Computed values

At the DFT (PBEsol) level, arsenic substituting for platinum in Cu3Au-type PtCu3 (1 in 8) shows a substitution energy of 0.36 eV.
At the HSE06 hybrid DFT level, protactinium substituting for uranium in O4 U1 Y1 (I4_1/amd) (1 in 4) shows a net spin moment of the cell of 3 μB and a largest spin moment on one atom of 0.876 μB.
According to MACE-MPA-0 (machine-learned potential), USb (Fm-3m) has a formation energy of -0.14 eV per atom. When USb (Fm-3m) is measured, the formation enthalpy is -138.5 kJ/mol (298.15 K, direct reaction calorimetry).
At the HSE06 hybrid DFT level, Hf substituting for Sc in ScAg2Sb (P4/mmm) (1 in 8) shows a substitution energy of 1.07 eV.
According to PET-OMat-S+D3(BJ) (machine-learned potential), Be1 Os1 Si1 (I4mm) has a volume of 11.2 Å³ per atom.
According to DFT-LDA, the (110) face of Ir1 O4 Ru1 (I4_1md) (4.5 Å film) has a work function of 5.88 eV.
According to v2-sregTM, Ge2 Si2 Ta1 W1 (P4/mmm) has a density of states within about 0.4 eV of the Fermi level of 0.241 states/eV per atom.
According to DFT-LDA, the (101) face of Ca1 Cu4 Mg2 (I4/mcm) (11.1 Å film) has a density of states within about 0.2 eV of the Fermi level of 0.403 states/eV per atom.